{"compound": "ordered Hg₀.₄Zn₀.₆S", "space_group": "R3m, no. 160", "system": "-1% [11̄00] uniaxial strain", "method": "PET-OMAD-S (machine-learned potential)", "strain energy Es [meV per atom]": 0.404, "uniaxial stress (+ tensile, − compressive) [GPa]": -0.614}
{"compound": "alpha-SnO", "space_group": "P4/nmm", "system": "+1.2% shear strain between [001] and [110]", "measured": "unstrained SnO (P4/nmm): smallest direct gap 2.5 eV", "method": "r2SCAN", "remark": "doubtful: the gap is so narrow that the bands may be crossed or inverted", "calculated minimum vertical band gap [eV]": 2.255}
{"compound": "Cd₂Zn₃S₄Te", "space_group": "R3m, no. 160", "method": "PBEsol", "frequency of the lowest Γ-point optical mode (negative values denote imaginary frequencies) [1/cm]": 20.69, "reflectance (589 nm) [%]": 24.56, "n at 589 nm": 2.952, "imaginary refractive index (589 nm)": 0.184, "n at 193 nm": 1.865, "imaginary refractive index (193 nm)": 1.944}
{"compound": "CdMoIr₂", "space_group": "P4/mmm, no. 123", "method": "HSE06", "formation enthalpy [eV atom⁻¹]": -0.17}
{"compound": "S₂As₂O₉", "space_group": "P2₁/c, no. 14", "system": "P = 2 GPa", "method": "r2SCAN+D3(BJ)", "remark": "doubtful: the result may have an error that comes from the set-up or the analysis", "average electron effective mass [m₀]": 1.69}
{"compound": "Sn₃Cd₃Se₅Te", "space_group": "P4mm, no. 99", "method": "r2SCAN", "DOS near EF (about ±0.4 eV) [states/eV per atom]": 0.149}
{"compound": "GaS", "space_group": "Fm-3m", "system": "on the lattice of GaSe", "measured": "unstrained GaS (phase not stated): band gap 2.5 eV (indirect, bulk)", "method": "WC", "calculated bandgap energy [eV]": 0.00}
{"compound": "LaCrC₂", "space_group": "Amm2, no. 38", "system": "spin spiral with a rotation angle of 120°", "method": "AM05", "largest atomic spin magnetic moment [μ_B]": 0.621}
{"compound": "ZrO₂", "space_group": "C2/m, no. 12", "method": "MACE-MPA-0 (machine-learned potential)", "energy per atom referenced to the P3121 structure [meV per atom]": -274.6}
{"compound": "SnSi₄CGe₄", "space_group": "I4̄m2, no. 119", "method": "PBEsol", "formation enthalpy [eV atom⁻¹]": 0.26}
{"compound": "SrNiSi2", "space_group": "Cmcm", "method": "r2SCAN", "formation enthalpy [eV atom⁻¹]": -0.52}
{"compound": "Li₄MnNiGe₂S₈", "space_group": "Amm2, no. 38", "method": "PBEsol", "formation enthalpy [eV atom⁻¹]": -0.74}
{"compound": "ZrSi", "space_group": "Cmmm, no. 65", "system": "cell parameters taken from NbSi", "method": "optB88-vdW", "DOS near EF (about ±0.2 eV) [states/eV per atom]": 0.489, "avg. Fermi velocity vF [10⁵ m/s]": 4.692}
{"compound": "Ta2RhPt", "space_group": "Cmmm", "method": "PBEsol+DMFT", "maximum dynamically screened moment of a d shell in the paramagnetic state [μ_B]": 0.045, "max. instantaneous d moment [μ_B]": 1.250, "effective mass enhancement": 1.017}
{"compound": "NdScOS₂", "space_group": "P4/nmm, no. 129", "method": "PBEsol", "DOS near EF (about ±0.2 eV) [states/eV per atom]": 1.247, "spin polarization P close to the Fermi level [%]": 95.15, "largest atomic spin magnetic moment [μ_B]": 2.732}
{"compound": "Mn2Zn5Ga", "space_group": "Pbam", "method": "MS0", "magnetic moment [Bohr magnetons per atom]": 0.78}
{"compound": "VBr₃", "space_group": "C2/m, no. 12", "system": "spins antiparallel between neighbouring (001) planes", "method": "rVV10", "volume per atom [Å3/atom]": 27.1}
{"compound": "NbVSSe₃", "space_group": "P3m1, no. 156", "method": "SevenNet-l3i5 (machine-learned potential)", "remark": "doubtful: it includes the strain energy of another functional's geometry", "formation enthalpy [eV atom⁻¹]": -0.76}
{"compound": "KRb₅Cu₂Br₄", "space_group": "C2/m, no. 12", "system": "cell parameters taken from KRb₅Au₂Br₄", "method": "PBEsol", "GH [GPa]": 6.02, "E_VRH [GPa]": 15.49, "VRH Poisson's ratio": 0.287, "polycrystalline longitudinal sound velocity [km s⁻¹]": 2.511, "aggregate shear-wave velocity VS [km s⁻¹]": 1.371}
{"compound": "Cd₃SSe₂", "space_group": "P3m1, no. 156", "system": "+2.4% [0001] uniaxial strain", "method": "r2SCAN", "strain energy Es [meV per atom]": 2.864, "uniaxial stress (+ tensile, − compressive) [GPa]": 1.503}
{"compound": "C₇H₄BrNO", "space_group": "P2₁, no. 4", "system": "P = 2 GPa", "method": "GW (G₀W₀@PBEsol)", "calculated bandgap energy [eV]": 4.59}
{"compound": "Mg₂Pb₂S₃Se", "space_group": "Cmm2, no. 35", "method": "PBEsol", "mh* (harmonic average over directions) [m₀]": 0.519}
{"compound": "NaAgCdSeS", "space_group": "P3m1, no. 156", "method": "HSE06", "calculated bandgap energy [eV]": 0.73}
{"compound": "Mn₃Sn₂Se₂", "space_group": "R3̄m, no. 166", "system": "FM spin arrangement", "method": "HSE06", "calculated bandgap energy [eV]": 0.00}
{"compound": "CsKP₃", "space_group": "Fmmm, no. 69", "method": "r2SCAN", "formation enthalpy [eV atom⁻¹]": -0.58}
{"compound": "BSe", "space_group": "R3̄m, no. 166", "system": "P = 4 GPa", "method": "HSE03", "calculated bandgap energy [eV]": 2.04}
{"compound": "wurtzite MgS", "method": "PET-OMAD-S (machine-learned potential)", "E − EZB [meV per atom]": -6.93}
{"compound": "Zr₂VNi₃", "space_group": "R3̄m, no. 166", "method": "MVS", "DOS near EF (about ±0.2 eV) [states/eV per atom]": 1.229}
{"compound": "hexagonal Cr₂N", "system": "-2.4% [0001] uniaxial strain, lateral dimensions fixed", "method": "rMS-RPBEl", "DOS near EF (about ±0.2 eV) [states/eV per atom]": 0.969, "strain energy Es [meV per atom]": 7.089, "uniaxial stress (+ tensile, − compressive) [GPa]": -10.39}
{"compound": "HfZrMn4", "space_group": "F-43m", "system": "spins parallel", "method": "PBEsol", "calculated bandgap energy [eV]": 0.00}
{"compound": "In₂Al₃As₃P₂", "space_group": "Imm2, no. 44", "method": "OFR2", "mh* (harmonic average over directions) [m₀]": 0.234}
{"compound": "Sr₂ScTaO₆", "space_group": "P4/mmm, no. 123", "method": "LDA", "remark": "doubtful", "average electron effective mass [m₀]": 0.41}